| crystal | space group | case | functional | result |
|---|---|---|---|---|
| WTe₂ | - | free-standing 2D crystal, ΔL/L_0 = +1.6% along the in-plane direction orthogonal to a shortest lattice vector, other dimensions clamped | PW91 | energy relative to the unstrained structure 2.447 meV atom⁻¹; uniaxial stress as force per unit width (positive for tension) 1.331 N/m |
| GeSi₇ | R3m | (0001) in-plane biaxial strain of -0.8% | PET-OMat-S (machine-learned potential) | energy relative to the unstrained structure 1.659 meV atom⁻¹; mean biaxial stress (tension positive) -1.623 GPa |
| Bi₄AsTe₄I | C2/m | (100) in-plane biaxial strain of +1% | PBE+D3 | energy relative to the unstrained structure 1.305 meV atom⁻¹; mean biaxial stress (tension positive) 0.598 GPa |
| KIr₄O₈ | I4/m | -1% uniaxial strain parallel to [001] | MACE-MPA-0 (machine-learned potential) | energy relative to the unstrained structure 0.764 meV atom⁻¹; uniaxial stress (tension positive) -1.877 GPa |
| GeSi₃O₈ | C2/m | -1% uniaxial strain parallel to [001] | PET-MAD-S 1.6 (machine-learned potential) | energy relative to the unstrained structure 0.724 meV atom⁻¹; uniaxial stress (tension positive) -2.979 GPa |
| SiO₂ | P6₂22 | (101̄0) in-plane biaxial strain of +3% | BKS (force field) | energy relative to the unstrained structure 17.90 meV atom⁻¹; mean biaxial stress (tension positive) 6.915 GPa |
| In₂GaP₂Sb | P3m1 | under +1.5% shear between [0001] and [112̄0] | PET-MAD-S 1.6+D3(BJ) (machine-learned potential) | energy relative to the unstrained structure 0.377 meV atom⁻¹; shear stress σ_s 0.344 GPa |
| PbSiGe₂ | P3m1 | (0001) in-plane biaxial strain of -0.8% | PET-OMAD-S (machine-learned potential) | energy relative to the unstrained structure 1.022 meV atom⁻¹; mean biaxial stress (tension positive) -0.786 GPa |
| hexagonal CdS | - | under biaxial strain of -2.4% in the (0001) plane, other dimensions fixed | Stillinger-Weber (force field) | energy relative to the unstrained structure 14.22 meV atom⁻¹; mean biaxial stress (tension positive) -3.996 GPa |
| CdHgZn₂Te₄ | I4̄ | +0.75% uniaxial strain parallel to [110] | GGA-PBEsol | energy relative to the unstrained structure 0.250 meV atom⁻¹; uniaxial stress (tension positive) 0.384 GPa |
| GeSi₅ | Imm2 | +1% uniaxial strain parallel to [001] | Tersoff (force field) | energy relative to the unstrained structure 0.613 meV atom⁻¹; uniaxial stress (tension positive) 0.967 GPa |
| Ti₄CN₃ | Pmmm | (010) in-plane biaxial strain of -3% | PET-MAD-S 1.6 (machine-learned potential) | energy relative to the unstrained structure 36.51 meV atom⁻¹; mean biaxial stress (tension positive) -21.59 GPa |
| zincblende SiGe | - | (001) in-plane biaxial strain of -0.5% | GGA-PBEsol | energy relative to the unstrained structure 0.518 meV atom⁻¹; mean biaxial stress (tension positive) -0.735 GPa |
| Bi₃Sb₃Se₂STe₆ | - | free-standing 2D crystal, uniaxial strain of +4.5% in the sheet plane, transverse to the shortest primitive vector | GGA-PBE | energy relative to the unstrained structure 8.662 meV atom⁻¹; uniaxial stress as force per unit width (positive for tension) 1.922 N/m; hole effective mass (harmonic mean over directions) 0.453 m_0 |
| zincblende GaAs | - | under +4.5% shear between [110] and [001] | DFT-LDA | energy relative to the unstrained structure 8.030 meV atom⁻¹; shear stress σ_s 2.538 GPa |
| Ba₃ZrTi₂O₉ | P4/mmm | (001) in-plane biaxial strain of -3.6% | rigid-ion Morse (force field) | energy relative to the unstrained structure 36.90 meV atom⁻¹; mean biaxial stress (tension positive) -13.02 GPa |
| fluorite-type PtAl2 | Fm-3m | -1% biaxial strain in the (001) plane | MEAM (force field) | energy relative to the unstrained structure -11.16 meV atom⁻¹; mean biaxial stress (tension positive) 9.219 GPa |
| wurtzite BeSe | - | (0001) in-plane biaxial strain of -3% | r2SCAN meta-GGA | energy relative to the unstrained structure 21.36 meV atom⁻¹; mean biaxial stress (tension positive) -6.736 GPa |
| CsRb₃H₄ | Pm3̄m | +1.5% uniaxial strain parallel to [110] | GGA-PBEsol | energy relative to the unstrained structure 0.314 meV atom⁻¹; uniaxial stress (tension positive) 0.280 GPa |
| KNbO3 | Pm-3m | +2.4% uniaxial strain along [111] | PET-MAD-S 1.6 (machine-learned potential) | energy relative to the unstrained structure 4.923 meV atom⁻¹; uniaxial stress (tension positive) 5.149 GPa |
| Ge3Si3N8 | P-6 | -3% biaxial strain in the (0001) plane | PET-MAD-S 1.6+D3(BJ) (machine-learned potential) | energy relative to the unstrained structure 30.91 meV atom⁻¹; mean biaxial stress (tension positive) -14.99 GPa |
| Ti₂WGe₆ | C222 | (001) in-plane biaxial strain of -1.5% | MACE-MPA-0 (machine-learned potential) | energy relative to the unstrained structure 6.064 meV atom⁻¹; mean biaxial stress (tension positive) -4.248 GPa |
| Mg₂SO | P4/mmm | under biaxial strain of +1% in the (001) plane, other dimensions fixed | PET-MAD-S 1.6+D3(BJ) (machine-learned potential) | energy relative to the unstrained structure 2.097 meV atom⁻¹; mean biaxial stress (tension positive) 2.423 GPa |
| Sr₂CuO₃ | Immm | (001) in-plane biaxial strain of +0.5% | PET-OMat-S (machine-learned potential) | energy relative to the unstrained structure 0.378 meV atom⁻¹; mean biaxial stress (tension positive) 0.801 GPa |